[PBEsol+DMFT at 600 K] Mg4MnO5 (C2/m), double counting: following, kelvin: 600: magnetic-ion contribution to the states at the poorer edge of the DMFT gap (0 if there is no gap or a wide band sets it) = 0.0 %, site-averaged persistent magnetic moment μ_Mn in DMFT = 4.8 μB
[r2SCAN+rVV10] CrBF5 (P2/c): calculated energy band gap = 1.59 eV
[PBE] TaCa2N3 (C2/m): ΔEf = -1.22 eV per atom
[r2SCAN+rVV10] SnKRbI6 (I-4): magnetic moment per atom = 0.00 μB/atom
[r2SCAN] Bi2Mg5EuSb2 (P-3m1): bulk modulus B = 42 GPa
[optB86b-vdW] NbBr2Cl3 (P6_3/mmc): calculated density = 2.98 g cm⁻³, E_hull (compound itself excluded from the hull) = 62 meV/atom
[r2SCAN+U] Ni3Na7O10 (C2/m): highest magnetic moment on any atom = 0.40 μB, magnetisation μ0M = 0.06 T, magnitude of the spin polarization at the Fermi level = 100 %, energy advantage of parallel spin alignment over the best alternative arrangement = 22 meV per magnetic atom
[G0W0@r2SCAN, before the exciton] ZrNCl (P213): calculated fundamental gap from G0W0 without electron–hole interaction = 3.66 eV